r2SCAN+U predicts that FeMg2O6Sb (P21/m) has an energy offset ΔE to the next same-spin valence band of 0.00 eV. r2SCAN meta-GGA gives CoGaNi6 (P4/mmm) an elastic stiffness C11 of 290 GPa, an elastic stiffness C12 of 173 GPa, an elastic stiffness C13 of 166 GPa, an elastic stiffness C33 of 290 GPa, an elastic stiffness C44 of 137 GPa and an elastic stiffness C66 of 145 GPa. r2SCAN shifted to the HSE06 gap gives Y2TiSnO7 (Imma) a refractive index n along [100] at λ = 589 nm of 2.07, a refractive index n along [010] at λ = 589 nm of 2.11 and a refractive index n_c at 589 nm of 2.07. r2SCAN meta-GGA predicts that La4RhSn (P21/m) has a mean La Bader volume of 29.1 Å^3, a mean Rh Bader volume of 32.1 Å^3 and a mean Sn Bader volume of 45.8 Å^3.